At the r2SCAN ΔSCF on r2SCAN+rVV10 geometries level, a Cl atom (bonded to Si, and to Ge of the surface) of intact adsorbed Si2Cl6 on clean Ge(100)-p(2×2) with buckled dimers (0.78 nm⁻² coverage) (remark: its lab check passed, but had no case like this; at best metastable, as a reacted form is lower) shows an EB(Cl 2p3/2) (adsorbate-free surface E_vac = 0, calibrated to one experimental line) of 204.44 eV.
According to PW6B95-D3(BJ)//ωB97X-D3(BJ), an intermediate complex in the ligand exchange TaH(CH3O)4 + BH3 → TaH2(CH3O)3 + BH2OCH3 in the gas phase (2S+1 = 1, both reactant-side and product-side bonds present) (remark: not checked against measurements) has a 298 K enthalpy referenced to the isolated reactants of -137.4 kJ mol⁻¹.
According to r2SCAN ΔSCF on r2SCAN+rVV10 geometries, a surface Si atom (bonded to 3 Ge, and to C of the adsorbate; 0.4 Å below the adsorbate-free surface's top heavy atom) beside reacted GaMe3 (split into C2H6Ga (on Ge) and CH3 (on Si)) on (100)-oriented Si0.5Ge0.5 with a bare surface (tilted dimers, p(2×2) superstructure) (0.82 nm⁻² coverage) (remark: its lab check passed, but had no case like this; one random arrangement of the alloy; other products may be lower) has an EB(Si 2p3/2) (adsorbate-free surface E_vac = 0, calibrated to one experimental line) of 104.32 eV, a Si 2p3/2 binding energy shift relative to the substrate peak of 0.11 eV, an initial-state component of the Si 2p3/2 binding energy shift with respect to the substrate line of -0.06 eV and a screening component of the substrate-referenced silicon 2p3/2 binding-energy shift of 0.17 eV.
At the r2SCAN-D4/SMD//B3LYP-D4 level, the aqueous cleavage of the Si-N bond of SiF3-N(SiH3)2 (a cluster model of silicon nitride) by NH2OH attacking through its O (explicit solvation by 3 further H2O, 1 mol dm⁻³ etchant, by an associative mechanism) (remark: this method missed its lab check; ωB97M-V's Si-N barriers are far below those from measured etch rates) shows an effective activation Gibbs energy at 25 °C (maximum rise above the lowest preceding minimum, reactants and off-path minima included) of 61.2 kJ mol⁻¹ and a log10 of the per-bond transition state theory rate in s⁻¹ at 25 °C in 1 M etchant of 2.1.
According to r2SCAN, a Re atom occupying a Ta lattice site in ferroelectric lithium tantalate [#161] has a distance between Re and its nearest neighbor O in the -2 charge state of 2.01 angstrom, a Re displacement from the ideal lattice site, charge state -2 of 0.10 angstrom, a distance between Re and its nearest neighbor O in the -4 charge state of 2.00 angstrom and a Re displacement from the ideal lattice site, charge state -4 of 0.12 angstrom.
At the PBEsol ΔSCF on r2SCAN+rVV10 geometries level, a surface Hf atom (bonded to 6 O and H; 1.6 Å below the adsorbate-free surface's top heavy atom; one of 2 alike) beside intact adsorbed BH3 on hydroxylated monoclinic HfO2(-111), with 2.3 terminal OH and 2.3 bridging OH per nm² (coverage 0.76 per nm²) (remark: its lab check passed, but had no case like this; its calibration, in a metal, may not carry over; less sure for a transition metal in a compound) shows an EB(Hf 4f7/2) (adsorbate-free surface E_vac = 0, calibrated to one experimental line) of 21.20 eV.
At the ωB97X-D3(BJ) level, the gas-phase protolysis ReF6 + HI → ReF5I + HF shows an entropy change from separated reactants to the transition state on the doublet potential energy surface at 298 K and 1 bar of -141.6 J/(mol K) and a ZPE contribution to ΔH‡ relative to the separated reactants on the doublet surface of 4.1 kJ mol⁻¹.
At the r2SCAN level, diffusion of interstitial Br in palladium (Pd) [#225] (remark: not checked against measurements; run without spin, though r2SCAN would give the crystal moments; the small cell strains the interstitial, raising its energy; the small cell strains the saddle, raising its energy; the barrier differs much at the rougher settings that chose the path) shows a classical energy barrier to three-dimensional migration (no ZPE) of 0.43 eV and a ZPE-corrected migration barrier for 3D diffusion of 0.41 eV.
At the r2SCAN level, a pair made of a H interstitial defect and a Si atom occupying a Ga lattice site in gallium phosphide (GaP) (charge 0, C3v symmetry, local vibrational mode: the 2nd highest of 4, a bend or wag of H across its bond to Si, 2-fold degenerate) shows a KE(defect H)/KE(mode) of 0.98.
At the r2SCAN ΔSCF on r2SCAN+rVV10 geometries level, a C atom (bonded to 3 F and C; one of 2 alike) of intact adsorbed hexafluoroacetylacetone (enol) on hydroxyl-covered hexagonal La2O3(0001) bearing 10.0 OH groups per square nanometer (0.83 nm⁻² coverage) (remark: not checked against measurements; one of several forms of this termination; the surface is metastable, as it has a lower form; a bond of the surface opens; a little less sure, as it converged slowly) shows a core-level shift of C 1s with respect to the C bonded to 3 F and C in gaseous hexafluoroacetylacetone, averaged over 2 such atoms of -3.23 eV and a final-state (screening) part of the C 1s shift (relative to C bonded to 3 F and C in gaseous Hhfac, a mean over 2 such atoms) of -1.18 eV.
At the ωB97M-V//ωB97X-D3(BJ) level, the gas-phase dissociation YCl3(py)⁻ → YCl2(py)⁻ + Cl (py: pyridine) (remark: not checked against measurements) shows a ΔE of dissociation at 0 K of 4.68 eV.
According to r2SCAN+rVV10//rev-vdW-DF2, Al(CH3)2 adsorbate on Al/Ni-terminated NiAl(110) with a preadsorbed dmap density of 2.4 nm⁻² (1.64 nm² cell, dmap: 1-dimethylamino-2-propoxide) (remark: the same calculation in rev-vdW-DF2 missed its lab check on clean surfaces; the layer rearranges into a higher form than its reference, and a lower one may exist; the layer has a lower arrangement that the search missed) has a formation energy relative to Al(s), CH4(g) and H2(g) of 0.29 eV.
According to r2SCAN ΔSCF, a pair made of a H interstitial defect and a Mg atom occupying a Sc lattice site in cubic scandium oxide (charge 0, on the Sc site with 6 O at 2.08 to 2.16 Å, atom: O with 3 Sc at 2.05 to 2.13 Å and 1 Mg at 2.09 Å, 2.1 Å from the defect) (remark: such values missed their lab check) has an O 1s core-level binding energy shift from the defect-free crystal of -0.27 eV, an initial-state O 1s binding-energy shift with respect to the pristine crystal of -0.36 eV and a final-state term of the O 1s CLS (referenced to the defect-free bulk) of 0.09 eV.
At the LAK on r2SCAN geometries level, a Zn atom (bonded to 3 O and 1 H; to 4 O without the defect; 1.92 Å from the defect) at an O vacancy holding one H (charge +1; as H on metal; the missing O was bonded to 2 Ga and 1 Zn; nearest metals Ga at 1.9 Å, Zn at 2.0 Å, Ga at 2.5 Å, Ga at 2.5 Å and Zn at 3.5 Å) in amorphous gallium-zinc oxide (2:1 Ga:Zn) (remark: such values missed their lab check; a learned potential made the glass; includes a lasting rearrangement of the glass) shows a QCC C_Q for Zn-67 of 42.2 MHz.
According to harmonic transition-state theory on r2SCAN+rVV10//rev-vdW-DF2, TaF5* + H* → TaF4* + HF* on Al-terminated Al3Ta(110) with a H precoverage of 17.2 per nm² (surface cell area 1.4 nm²) (remark: the same calculation in rev-vdW-DF2 missed its lab check on clean surfaces' barriers; the surface itself rearranges; the barrier may be too high, as the path starts above the reactants' lowest state; the layer rearranges into a higher form than its reference, and a lower one may exist; the search may have missed a lower arrangement of the layer; may include a further rebuilding of the surface; only an estimate, as no saddle converged; may be too fast, as any rise to the separated fragments isn't counted) has a log10 of the site-normalized forward rate constant in s⁻¹ at unit coverages, 200 °C of -36.0, a log10 of the site-normalized forward rate constant in s⁻¹ at unit coverages, 300 °C of -27.7 and a log10 of the site-normalized forward rate constant in s⁻¹ at unit coverages, 400 °C of -21.8.
According to DD-PBE0 on HSE06 geometries, a pair made of a Hf atom occupying a Si lattice site and a B atom occupying a Si lattice site in quartz (silica) [#154] (charge 0, spin 1/2, about C1 symmetry, nucleus: Hf with 4 O at 1.90 to 2.03 Å, part of the defect, 2.03 Å from the atom with the most spin) (remark: the isotropic part lacks core polarization) has an isotropic hyperfine coupling constant of ¹⁷⁷Hf of -4.16 MHz and a ¹⁷⁷Hf anisotropic hyperfine parameter b (A∥ = a + 2b) of 4.93 MHz.